Simulation summary

With HSE06, we obtain for O vacancy with added H near the amorphous Al2O3/amorphous InGa3Zn2O8 interface (at a depth of 5.2 Å in amorphous Al2O3 from interface 1) (remark: one site in one model; the passivant doesn't stay bonded at the defect) a net spin moment of the cell at charge +2 of 1 μ_B, a shortest interatomic distance from the H atom to a bonded neighbour, O, charge state +2 of 0.969 Å, an intrinsic atomic orbital charge, H atom, q = +2 of 0.41 e and a peak single-atom spin from Hirshfeld population analysis, on Al, in the +2 charge state of 0.36 μ_B.

Calculations on Pt substituting for Mo in free-standing monolayer 2H-MoSe2 with HSE06 (remark: may be a broken-symmetry spin state; such sites, shapes and spins missed their lab check) yield a M_tot (spin only, q = -1) of 1 μ_B and a M_tot (spin only, q = -2) of 0.0 μ_B.

With HSE06, we obtain for C on Si's site near the interface of nitrided SiO2 on the polar faces of 4H-SiC (5.8 Å into the 4H-SiC from interface 1, the Si face, (0001), of 4H-SiC against nitrided SiO2, at a site bonded to 4 C) (remark: one site in one model) a net spin moment of the cell at charge +2 of 0.00 μ_B, a minimum bond length at the C atom (C–C bond), charge state +2 of 1.502 Å and an intrinsic atomic orbital charge, C atom, q = +2 of 0.17 e.

With HSE06, we obtain for hydrogen interstitial near the heterointerface of an amorphous HfO2 film on amorphous In2O3 (site in a-In2O3 at 2.1 Å from interface no. 2, bound to 1 O in the +1 state and to 1 In in the -1 state) (remark: one site in one model; its depth differs with its charge) a net spin moment of the cell at charge -1 of 0.00 μ_B, a shortest interatomic distance from the H atom to a bonded neighbour, In, charge state -1 of 1.729 Å and an intrinsic atomic orbital charge, H atom, q = -1 of -0.15 e.

Calculations on a complex of one oxygen vacancy and one added hydrogen atom near the boundary between an amorphous Al2O3 film and bixbyite-phase In2O3(001) (in bixbyite In2O3, 0.0 Å from interface 1) with HSE06 (remark: one site in one model) yield a net spin moment of the cell at charge +1 of 0.00 μ_B, a shortest interatomic distance from the H atom to a bonded neighbour, Al, charge state +1 of 1.75 Å and an intrinsic atomic orbital charge, H atom, q = +1 of -0.24 e.

Calculations on Co on S's site in free-standing monolayer 2H-WS2 with HSE06 (remark: may be a broken-symmetry spin state; such sites, shapes and spins missed their lab check) yield a M_tot (spin only, q = 0) of 1 μ_B.

Calculations on H_i near the SiO2/Si(001) interface in model 3 (site in a-SiO2 at 5.6 Å from interface no. 1, bound to 1 O in the +1 state and to 1 Si in the -1 state) with HSE06 (remark: one site in one model; its depth differs with its charge) yield a net spin moment of the cell at charge -1 of 0.00 μ_B, a shortest interatomic distance from the H atom to a bonded neighbour, Si, charge state -1 of 1.495 Å and an intrinsic atomic orbital charge, H atom, q = -1 of -0.24 e.

With HSE06, we obtain for substitutional Ge on the Se site in a freestanding puckered GeSe monolayer (remark: the same atoms are lower as another defect; such sites, shapes and spins missed their lab check) a M_tot (spin only, q = +2) of 0.0 μ_B, a M_tot (spin only, q = +1) of 1 μ_B, a M_tot (spin only, q = 0) of 0.0 μ_B, a M_tot (spin only, q = -1) of 1 μ_B and a M_tot (spin only, q = -2) of 0.0 μ_B.